Simulation summary

Rb₂AgBiCl₆ (space group No. 123) | DFT-PBE | length of lattice vector a: 5.419 Å | c-axis lattice parameter: 11.47 Å | density ρ: 3.454 g/cc | average nearest-neighbor distance ⟨dNN⟩: 2.843 Å | minimum first-shell distance around Cl: 2.684 Å | longest Cl bond length in the first coordination shell: 2.710 Å
Mg2LaTaO6 (space group P4/mmm) | DFT (r2SCAN) | density ρ: 4.994 g/cc | average nearest-neighbor distance ⟨dNN⟩: 2.205 Å | length of lattice vector a: 4.259 Å | c-axis lattice parameter: 8.516 Å | average nearest-neighbor distance at the 6-coordinate La site: 2.206 Å
CsZnCoF₆ (space group No. 74) | PBE+U | E_f: -2.6 eV/atom
ordered W₀.₅Mo₀.₅ (space group No. 25), +1.2% uniaxial strain along [010] | EAM (force field) | energy difference ΔE with respect to the unstrained lattice: 2.513 meV/atom | tension-positive uniaxial stress: 4.243 GPa
Ge2HfZrO6 (space group P4/mmm) | DFT-PBE (remark: doubtful) | hole effective mass (harmonic mean over directions): 1.695 m0
Nb₂P₅ (space group No. 62), -0.5% biaxial strain in the (001) plane | SevenNet-0 (machine-learned potential) | volume: 16 Å³ per atom
ScB₂N₃ (space group No. 8), +1.5% biaxial strain in the (001) plane | SevenNet-0 (machine-learned potential) | energy difference ΔE with respect to the unstrained lattice: 3.853 meV/atom | average in-plane stress (tensile positive): 4.715 GPa
SnPN₃ (space group No. 38) | DFT (LDA) | me*: 0.50 m0
Ni₂₀B₆Sn₃ (space group No. 225), +3% uniaxial strain along [111] | DFT (r2SCAN) | maximum atom-resolved spin moment: 0.061 μB | energy difference ΔE with respect to the unstrained lattice: 6.417 meV/atom | tension-positive uniaxial stress: 6.523 GPa
MgCdCl4, sheet, +1.5% biaxial strain in its plane | revPBE+D3(BJ) | IP: 7.9 eV
CrSi₂ (space group No. 181) | PET-MAD-S 1.6 (machine-learned potential) | lowest q = 0 optical phonon frequency ν_opt (minus sign if imaginary): 206.0 1/cm
TaWMo₆ (space group No. 6), -1% biaxial strain in the (001) plane | DFT-PBEsol | longest Ta bond length in the first coordination shell: 2.782 Å | strain along the (001) plane normal: 0.982 %